DFT results

r2SCAN run on amorphous InGaZnO4 of low density (4.75 g/cm³), In atom (bonded to 6 O at 2.08 to 2.39 Å), defect-free, quenched sample 2 (remark: such values missed their lab check, which had only other elements; a learned potential made the glass; the sign means little, as η is near 1) finished: quadrupole coupling C_Q of ¹¹⁵In = 296 MHz, field-gradient asymmetry η = 0.91
HSE06 ΔSCF on r²SCAN+rVV10 geometries run on OH-terminated α-cristobalite SiO2(101) bearing 4.9 single Si–OH groups per square nanometer, O atom (in C2H6AlO3; bonded to H and O; donating an H bond to O) of the adsorbed product of the step O-AlMe2* + O3 → O-AlMe(CH2-OOOH)* (earlier: AlMe3 monomer binds at O-H and loses Me as CH4), θ = 0.61 nm⁻² (remark: its lab check passed, but had no case like this; the product may have lower forms; less sure, as electrons probably drifted into a level that the hole pulls down) finished: core-level O 1s binding energy (from the vacuum level of the adsorbate-free surface, calibrated to one measured line) = 539.16 eV, core-level O 1s binding-energy shift (relative to the substrate's own line) = 1.21 eV